{"formula": "Sn2PtSe6", "sg": "P-31m", "case": "sheet, 2 layers", "xc": "rVV10", "computed E_gap [eV]": 1.02}
{"formula": "Ca2Cu2Ga", "sg": "C2/c", "case": "(010) surface, 8.3 Å film", "xc": "HSEsol", "computed E_gap [eV]": 0.00}
{"formula": "MgSc2Hf", "sg": "No. 123", "xc": "DFT-PBEsol", "computed E_gap [eV]": 0.00}
{"formula": "SrNiGe3", "sg": "I4mm", "case": "(100) surface, 4.3 Å film", "xc": "PBEsol+DMFT", "computed E_gap [eV]": 0.00}
{"formula": "Ta2Nb5(1 1 0)", "sg": "No. 139", "case": "9.3 Å thick", "xc": "N12", "computed E_gap [eV]": 0.00}
{"formula": "MgHgS2(0 1 0)", "sg": "No. 26", "case": "14.0 Å thick", "xc": "r2SCAN+rVV10", "computed E_gap [eV]": 1.82}
{"formula": "Mg3La3AuIn2(10-10)", "sg": "No. 189", "case": "13.3 Å thick", "xc": "HSE03", "computed E_gap [eV]": 0.00}
{"formula": "Mg4La2IrRh(0 1 0)", "sg": "No. 38", "case": "4.1 Å thick", "xc": "hybrid DFT (HSE06)", "computed E_gap [eV]": 0.00}